Within HSE03, Ag5Al2 (space group I4/mmm) is found to have a density of electronic states g(E) within roughly 0.2 eV on either side of the Fermi level of 0.216 states/eV per atom.
V7Mo2 (space group C2/m) was studied in WC, where its density of electronic states g(E) within roughly 0.2 eV on either side of the Fermi level equals 1.376 states/eV per atom.
Al (space group Fm-3m) (shear strain of +1.12% between the [001] and [110] directions) was studied in r2SCAN, where its density of electronic states g(E) within roughly 0.2 eV on either side of the Fermi level equals 0.350 states/eV per atom, its average electron speed at the Fermi level equals 15.38 10⁵ m/s, its strain energy equals 0.487 meV atom⁻¹ and its tangential stress equals 0.603 GPa.
Within WC, a nanosheet of NbS2 (uniaxial ΔL/L_0 = +1% along the in-plane direction orthogonal to a shortest lattice vector) is found to have a density of electronic states g(E) within roughly 0.2 eV on either side of the Fermi level of 0.626 states/eV per atom, a strain energy of 0.889 meV atom⁻¹ and a uniaxial stress (tension positive) of 0.877 N/m.